HSE06@PBE predicts that the (001) surface of B1 PbSe (9.2 Å film) has a calculated band-gap energy of 1.24 eV. Measurements on bulk PbSe (cubic, Fm-3m) find a band gap of 0.27 eV (300 K).
PET-OMat-S (machine-learned potential) gives Cs$_{2}$MgTiBr$_{6}$ (space group P$\bar{3}$m1) a θ$_{D}$^el of 110.3 K.
LDA gives TiVP2S6 (space group C2) (remark: doubtful) a DOS within ~0.2 eV of E$_{F}$ of 0.314 states/eV per atom, a spin polarization near the Fermi level of -94.71 % and a maximum site-projected spin moment of 2.055 μ_B.
SevenNet-0 (machine-learned potential) gives the (11$\bar{2}$0) surface of Al$_{2}$PAs (space group R3m) (5.9 Å film) a specific surface energy of 0.71 J m-2.
PBEsol gives a neutral iron antisite on the tantalum site (FeTa) in TaFe$_{2}$ (space group Fd$\bar{3}$m) (24-atom cell) a DOS within ~0.4 eV of E$_{F}$ of 1.239 states/eV per atom, a spin polarization near the Fermi level of -13.38 % and a maximum site-projected spin moment of 2.359 μ_B.
PBEsol gives the (110) surface of chalcopyrite AgGaS2 (space group I-42d) (6.0 Å film) a specific surface energy of 0.44 J m-2.
PET-MAD-S 1.6 (machine-learned potential) gives ThPd (space group Pnma) a lowest zone-center optical phonon frequency (negative if imaginary) of 38.12 cm⁻¹.
PBE predicts that Na3Ag2Cl5 (space group R-3m) (remark: without LO-TO splitting) has a highest phonon wavenumber at q = 0 (without LO–TO splitting) of 232 cm⁻¹.
LDA predicts that a freestanding sheet of Fe$_{2}$SeS has an electron work function of 4.77 eV.
PBEsol predicts that LuHf$_{2}$Zr (space group P$\bar{6}$m2) has an average volume per atom of 22.9 Å³ per atom.
PBE predicts that a tin substitutional on arsenic (SnAs) (8-fold site) in YCuAs$_{2}$ (space group P4/nmm) (1 in 16) has a DOS within ~0.4 eV of E$_{F}$ of 0.224 states/eV per atom.
PBE gives orthorhombic Pb₄SnSeTeS₃ (space group Imm2, #44) (remark: doubtful: the gap is so narrow that the bands may be inverted) a m$_{e}$* of 0.15 m0.
PBEsol gives the (111) surface of CrAu3 (space group Pm-3m) (4.7 Å film) a nearest-neighbor distance averaged over all atoms of 2.764 Å, a slab thickness between the outermost nuclei of 2.505 Å and a min. internuclear distance of 2.764 Å.
HSE06 predicts that ZnSiO$_{3}$ (space group Cm) has a calculated band-gap energy of 2.83 eV.
HSE06 predicts that TiSnSi$_{2}$O$_{8}$ (space group Pm) has a calculated band-gap energy of 3.16 eV.
rVV10 gives SnPbGe2Se4 (space group Pm) a m$_{e}$* of 0.34 m0.